Simulation summary

When interstitial titanium in diamond cubic silicon (in its lowest form at each charge) is calculated with HSE06, the thermodynamic transition level ε(+2/+1) relative to the valence band maximum at a hydrostatic volumetric strain of -1.5% is 0.109 eV, the thermodynamic transition level ε(+2/+1) relative to the valence band maximum at a hydrostatic volumetric strain of +1.5% is 0.146 eV, the Ev-referenced +2/+1 charge-state transition energy at -2% biaxial strain in the (001) plane, most favourable orientation is 0.007 eV, the (+2/+1) charge transition level above the VBM at -1% strain under uniaxial stress along [110], most favorable defect orientation is 0.048 eV and the (+2/+1) charge transition level above the VBM at +1% strain under uniaxial stress along [110], most favorable defect orientation is 0.098 eV.

We ran HSE06 on substitutional strontium on the hafnium site in ferroelectric orthorhombic hafnia (in its lowest form at each charge) (remark: not checked against measurements) and found that its thermodynamic transition level ε(0/-2) relative to the valence band maximum at a hydrostatic volumetric strain of -1.5% is 1.195 eV, its thermodynamic transition level ε(0/-2) relative to the valence band maximum at a hydrostatic volumetric strain of +1.5% is 1.195 eV, its (0/-2) charge transition level above the VBM at -2% biaxial strain in the (001) plane is 1.236 eV, its (0/-2) charge transition level above the VBM at +2% biaxial strain in the (001) plane is 1.140 eV, its ε(0/-2) − E_VBM under [100] uniaxial stress at -1% strain is 1.170 eV and its ε(0/-2) − E_VBM under [100] uniaxial stress at +1% strain is 1.214 eV.